With r2SCAN, we obtain for a (10-10)-oriented NiAs-type magnesium selenide surface (P6_3/mmc) (10.0 Å thick layer) a calculated band gap of 2.73 eV. In the lab, bulk MgSe (zinc blende, F-43m) shows a band gap of 4.05 eV (300 K).

Calculations on the (100) surface of Na2HgSe2 (I4/mmm) (10.6 Å film) with r2SCAN yield a valence band maximum below the vacuum level of 4.10 eV.

With r2SCAN, we obtain for a (110)-oriented CHf3N4Zr2 surface (I4/mmm) (4.5 Å thick layer) a work function Φ of 2.75 eV.

With r2SCAN, we obtain for a (101)-oriented PtTa surface (P4/mmm) (13.8 Å thick layer) a work function Φ of 4.87 eV.

Calculations on the (110) surface of MgZn2Te3 (C2221) (17.7 Å film) with HISS yield a calculated band gap of 2.93 eV.

Calculations on a thin (0001)-oriented layer of CoRh2 (slab thickness ca. 13 Å, Miller indices {111} referred to the underlying cubic lattice) with PBEsol yield a unit-cell parameter a of 2.633 Å, an average distance from each atom to its closest neighbor of 2.541 Å and a height difference Δz between the highest and lowest atoms of 10.37 Å.

Calculations on a neutral S vacancy (site 6 of 8) in ZrNb2MoS8 (P3m1) (36-atom cell, from the pure elements) with mBEEF (remark: doubtful: it includes the strain energy of another functional's geometry) yield a defect formation enthalpy ΔH_f of 2.86 eV.

With HSE06, we obtain for a neutral Co vacancy in CoIn6 (P4/mmm) (28-atom supercell, In-rich conditions) (remark: doubtful: it includes the strain energy of another functional's geometry) a defect formation enthalpy ΔH_f of 0.24 eV.